Calculated properties

| Crystal | Symmetry | Case | Theory | Remark | Result |
|---|---|---|---|---|---|
| LiKHgTe | F-43m | - | r²SCAN | - | electron band mass 0.32 m₀ |
| MgLaNi2Ge2 | P-3m1 | on the lattice of MgLaNi2Si2 | GAM | - | mean density of states in a window of roughly ±0.2 eV centred on E$_F$ 0.580 states/eV per atom |
| monoclinic GeSe$_4$Sn | C2/m | - | rVV10 | - | incompressibility 37 GPa |
| tetragonal Cl$_4$InK | I$\bar{4}$ | - | HSE06 | doubtful: it relaxed to a cell whose proportions differ from the given one's by over 8% | calculated direct gap E$_g$,dir 5.352 eV |
| trigonal Bi$_5$Ga$_5$InP | P3m1 | - | r²SCAN | - | volume per atom 31.0 Å³ per atom |
| cubic CuIrMgSc | F$\bar{4}$3m | - | r²SCAN | - | intrinsic resistivity at 300 K 13.5 μΩ cm |
| tetragonal AsKZn | P4/nmm | - | HSE06 | doubtful: two programs disagree under PBEsol | length of lattice vector c 7.872 angstrom |
| trigonal C$_3$SiTaV | P3m1 | - | SCAN+rVV10 | - | ΔH$_f$ -0.01 eV atom⁻¹ |
| trigonal BaGa$_2$LaZn$_2$ | P$\bar{3}$m1 | - | r²SCAN | - | volume per atom 25.7 Å³ per atom |
| triclinic BeCu$_2$S$_3$SeSn | P1 | at 20 GPa | PET-MAD-S 1.6 (machine-learned potential) | - | volume per atom 16.0 Å³ per atom |
| rhombohedral S$_2$SeTeZn$_4$ | R3m | - | Stillinger-Weber (force field) | - | G$_{VRH}$ 36.09 GPa; E$_{VRH}$ 96.45 GPa; elastic tensor component C$_{11}$ 170.2 GPa; elastic tensor component C$_{12}$ 82.84 GPa; elastic tensor component C$_{13}$ 64.44 GPa; elastic tensor component C$_{33}$ 132.0 GPa |
| NiCuPb2 | P-3m1 | on the lattice of NiCuSb2 | MS2 | - | calculated band gap 0.00 eV |